Task: estimate the PBE result for a (010)-oriented ZrTa$_4$C$_5$ surface [Immm] (4.5 Å thick).
Answer: surface energy 1.74 J/m²

Q: What does PBEsol give for a neutral Ge vacancy (site 2 of 3) in Ge3Si3N8 [Pm] (28-atom cell)?
A: The mean outward shift of the defect site's first shell of neighbours is 0.038 Å and the largest shift of a host atom is 0.200 Å.